Compound & Case & Functional & Remark & Result \\
\hline
gas-phase dissociation Te(iPr)2⁻ (in loosely held pieces) → Te(iPr) + iPr⁻ & - & ωB97M-V//ωB97X-D3(BJ) & not checked against measurements; a structure keeps a stray imaginary mode; the ion is at best metastable & dissociation energy D_0 2.22 eV \\
a-InGaZnO (In:Ga:Zn = 2:1:1) & O atom (neighbours In at 2.06 Å (which has 5 O), In at 2.13 Å (6 O), In at 2.15 Å (5 O); 2.97 Å from the defect) at an O vacancy (charge +2; the missing O was bonded to 1 In and 2 Ga; nearest metals In at 2.1 Å, Ga at 2.6 Å, Ga at 2.7 Å, Zn at 3.2 Å and In at 3.3 Å) & HSE06 ΔSCF on r2SCAN geometries & not checked against measurements; a learned potential made the glass; without the cell's charged background, about 0.2 eV higher per unit of positive charge & O 1s binding energy relative to the average for oxygen in the defect-free film -1.04 eV \\
gas-phase reaction AlH2(CH2CHCH2) → AlH(CH2CHCH2) + H & - & r2SCAN-D4//PBE0-D3(BJ) & not checked against measurements & ΔHr(T = 298 K) 321.0 kJ/mol \\
bare Ru(0001) & bis(acetylacetonato)dicarbonylruthenium adsorbed on a full inhibitor layer of aniline (bound by aniline → C6H6N* + ½ H2; 1.9 per nm²), less one molecule per cell,, 1.57 nm² cell & transition-state theory on optB88-vdW//r2SCAN+rVV10 & not checked against measurements; with estimated vibrations & Arrhenius activation energy Ea,des for desorption of the intact molecule, T = 250 °C 2.73 eV; log10 of the first-order rate constant for molecular desorption in s⁻¹ at 150 °C -12.2; log10 of the first-order rate constant for molecular desorption in s⁻¹ at 250 °C -5.9; log10 of the first-order rate constant for molecular desorption in s⁻¹ at 350 °C -1.7 \\
an isolated pair of neutral He and Sr atoms & lowest electronic state found, relative to the separate atoms & scalar-relativistic PBE0 & not checked against measurements & interatomic potential energy U(r) at r = 1.3 Å 8.807 eV; interatomic potential energy U(r) at r = 1.4 Å 6.199 eV; interatomic potential energy U(r) at r = 1.5 Å 4.374 eV; interatomic potential energy U(r) at r = 1.6 Å 3.109 eV; interatomic potential energy U(r) at r = 1.8 Å 1.645 eV; interatomic potential energy U(r) at r = 2 Å 0.960 eV \\
gaseous SiClBrI & name: bromochloroiodosilyl radical & CCSD(T)//ωB97X-D3(BJ) & not checked against measurements & vertical ionization energy 8.48 eV; EA_v 2.16 eV; adiabatic electron affinity 3.12 eV; anion VDE 3.75 eV \\
gas-phase DEA reaction VCl2 + e⁻ → VCl + Cl⁻ & - & ωB97M-V//ωB97X-D3(BJ) & not checked against measurements & thermochemical threshold Eth(0 K) 1.15 eV \\
Cu in place of one Ni atom 4.4 Å below the Ni-terminated δ-Ni2Si(100) surface & axes b < a < c & RPBE on rescaled rev-vdW-DF2 geometries & the same calculation in rev-vdW-DF2 missed its lab check on pure metals; the clean slab may be magnetic & energy to replace one nickel atom with copper, using solid copper and ferromagnetic solid nickel as reservoirs 0.71 eV \\
InGaZnO4 in a low-density amorphous state at 4.75 g/cm³ & Ga atom (neighbours O at 1.82, 1.84, 1.86 and 1.86 Å; nearest metal In at 2.95 Å; 3.3 Å from the defect) at an O vacancy holding one H (charge 0; as H on metal; the missing O was bonded to 2 In and 1 Ga; nearest metals Ga at 1.6 Å, In at 2.3 Å, In at 3.2 Å, Ga at 3.3 Å and In at 3.6 Å) & r2SCAN & a learned potential made the glass; this form is never the stable one in HSE06 & s-projected atomic spin population (PAW sphere) 0.004 electrons; p contribution to the atom's net spin in its projector augmented-wave (PAW) sphere 0.006 electrons; d-orbital spin population in the atom's PAW sphere 0.002 electrons \\
reaction [Ir(OH)2(H2O)4]²⁺ ⇌ [Ir(OH)3(H2O)3]⁺ + H⁺ in aqueous solution & - & ωB97M-V/SMD//B3LYP-D4 with no outer waters and a literature proton hydration energy & this method missed its lab check; the method's mean absolute error on like measurements is 4.1 log units & pK_a at 25 °C -3.9; standard reaction Gibbs energy at 25 °C -22.4 kJ/mol \\
vapor-phase elimination of atomic Cl from FeOCl2 to give FeOCl & - & CCSD(T)//ωB97X-D3(BJ) & not checked against measurements; some of this molecule's thresholds have a large triples correction; a ground state's spin is unsure & bond dissociation energy at 0 K 2.30 eV \\
the gas-phase dissociative electron attachment e⁻ + Ga(MeCp) → Ga + MeCp⁻ & - & PBE0-D3(BJ)//ωB97X-D3(BJ) & not checked against measurements & thermochemical threshold Eth(0 K) 1.93 eV \\
bare C54-TiSi2(001) & reaction [C4H9O3P]* + Ru(tmm)(CO)3 → [C4H9O3P]Ru(tmm)(CO)2* + CO (Ru(tmm)(CO)3 = tricarbonyl(trimethylenemethane)ruthenium) at a full inhibitor layer of butylphosphonic acid (bound by BuPO3H2 → PC4H10O3* + H*; 3.8 per nm²), 1.57 nm² cell & rev-vdW-DF2//r2SCAN+rVV10 & not checked against measurements; the slab has a lower form & transition-state energy relative to the separated reactants 1.59 eV; Ea from the adsorbed state 2.21 eV; ΔEr for forming the adsorbed products from the non-interacting reactants 1.41 eV; reaction energy between isolated reactants and isolated products 1.26 eV \\
O at the Σ7 (321)[-111] symmetric tilt grain boundary in fcc Rh & 1.23 solute atoms per nm² & RPBE & the same calculation in r2SCAN missed its lab check & energy change on moving the solute from its most stable bulk Rh site to the most stable segregation site (negative if bound) -0.94 eV \\
bare Si(111), with adatoms and rest atoms (2×2) & surface Si atom (bonded to 3 Si; 0.7 Å below the surface's top heavy atom; one of 3 alike) & PBEsol ΔSCF on r2SCAN+rVV10 geometries & the real surface's full reconstruction is left out & Si 2p3/2 BE (vs. E_vac, one-point calibration to experiment) 103.42 eV; EB(Si 2p3/2) − EB(substrate Si 2p3/2) -0.80 eV \\
vacancy-compensated antipolar Pbca-ZrO2 (3.12 cation% Ga, 3.12 cation% Sc, 1.56% of O sites vacant) & fully relaxed, single Zr30GaScO63 SQS & r2SCAN+rVV10 & - & effective CN of Ga 5.0; mean Ga bond length 1.970 angstrom; effective CN of Zr 6.7; mean Zr bond length 2.145 angstrom; effective CN of Sc 6.8; mean Sc bond length 2.178 angstrom \\
polar orthorhombic (Pca21) Hf0.5Zr0.5O2 with La on 12.5% of the cation sites, Ce on 6.25% of the cation sites and compensating vacancies on 3.12% of the O sites & stress-free, one quasi-random Hf13Zr13La4Ce2O62 cell, single domain, axis 1 the long one and 3 along the polarization as counted from fluorite & r2SCAN+rVV10 & the polar phase is strongly distorted & clamped-ion term e33^(0) 0.40 C/m2; ionic contribution to the piezoelectric coefficient e33 -1.11 C/m2; clamped-ion component C33 of the elastic tensor 410 GPa \\
zinc-blende-type Ga0.75Sc0.25N alloyed with In at a cation fraction of 16.7% & fully relaxed, single Ga28Sc12In8N48 SQS & r2SCAN+rVV10 & not checked against measurements & lattice parameter a 4.663 angstrom \\
aqueous conversion of [ZnCl2(OH)(H2O)]⁻ (tetrahedral, singlet) to [ZnCl2(OH)]⁻ (trigonal planar, singlet) & balanced with H2O(l) & LC-ωPBE-D3(BJ)/SMD//B3LYP-D4 with no outer waters & not checked against measurements & ΔG° at 25 °C 11.6 kJ/mol \\
a-InGaZnO (In:Ga:Zn = 1:2:1) & O atom (neighbours Ga at 1.88 Å (which has 5 O), Zn at 1.89 Å (3 O), Zn at 2.11 Å (4 O), In at 2.36 Å (6 O); 2.41 Å from the defect) at an O vacancy holding one H (charge +1; as H on metal; the missing O was bonded to 1 Ga and 3 Zn; nearest metals Zn at 1.7 Å, Zn at 1.9 Å, Zn at 2.1 Å, Ga at 2.7 Å and In at 3.5 Å) & HSE06 on r2SCAN geometries & such values missed their lab check; a learned potential made the glass; the sign means little, as η is near 1 & oxygen-17 quadrupolar coupling C_Q 2.94 MHz; ηQ 0.91 \\
gas-phase reaction SiCl3(OSiH3)⁻ → SiCl2(OSiH3)⁻ + Cl & - & ωB97M-V//ωB97X-D3(BJ) & not checked against measurements & dissociation energy D_0 2.54 eV \\
ZrCl4/MgO(100), clean surface & molecular adsorption, coverage 0.71 nm⁻² & RPBE-D3//r2SCAN+rVV10 & not checked against measurements; a bond of the surface opens & Ead (negative values indicate attraction to the surface) -2.18 eV \\
padmaite (BiPdSe) & cell and coordinates from the r²SCAN meta-GGA & r2SCAN & - & ρ₀λ figure of merit in the constant-mean-free-path approximation 27.4 ×10⁻¹⁶ Ω m² \\
gaseous IrCl(PF3)2 & name: chlorobis(trifluorophosphine)iridium & binary-encounter-Bethe (BEB) theory on Hartree-Fock orbitals with an ωB97M-V threshold & not checked against measurements; Hartree-Fock's electronic state may differ from DFT's & maximum total electron ionization cross section σ_max 17.5 Å²; electron energy at the ionization cross section maximum 97 eV \\